PbZn11Te8Se4 (P1) by hybrid DFT (HSE06) → calculated band gap 1.64 eV
Zn2NiRe2TeO14 (P-3) by r2SCAN+rVV10 → magnetic moment 0.00 μB/atom
RbSr2GdSn12O16 (P3) by DFT (r2SCAN) (remark: the magnetic order is undecided) → largest atomic moment 6.87 μB, magnetisation 0.14 T, lead of parallel spins over the best other order 0.0 meV per magnetic atom
K3ZnH5 (I4/mcm) by hybrid DFT (HSE06) → calculated least direct gap 4.85 eV
PtAu3Al4 (R3) by DFT (r2SCAN) → formation energy -0.51 eV/atom
LiSr4BiTe3 (Pbcm) by DD-RSH-CAM with spin-orbit coupling → calculated band gap 1.70 eV
Cr2(TeO3)3 (P6_3/m), neutral Te monovacancy (VTe), Te-rich by DFT (r2SCAN) → formation energy 4.33 eV
Zr5Ge4 (Pnma) by DFT (r2SCAN) → formation energy -0.92 eV/atom
Cs2CuVTe4 (Fddd) by hybrid DFT (HSE06) → calculated least direct gap 1.40 eV, calculated band gap with spin-orbit coupling 1.06 eV
FeAl8Mo7O24 (Cm) by r2SCAN+U → bulk modulus 138 GPa
Ba2Sc8ZrPd8Sb9S2 (I-4m2) by DFT (PBEsol) → bulk modulus 91 GPa
Y2MgGeO6 (P2_1/c) by hybrid DFT (HSE06) → calculated least direct gap 6.68 eV, calculated band gap with spin-orbit coupling 6.67 eV
BiMg2AlMo6O24 (R3) by DFT (r2SCAN) → shear modulus 18 GPa, Young's modulus 44 GPa
TaNbO5 (C2) by DFT (r2SCAN) → bulk modulus 131 GPa
Cu2ReO5 (C2/m) by hybrid DFT (HSE06) (remark: the magnetic order is undecided) → largest atomic moment 0.70 μB, magnetisation 0.10 T
Zr13Nb3N16 (P-6m2) by DFT (r2SCAN) → volume 11.8 Å³/atom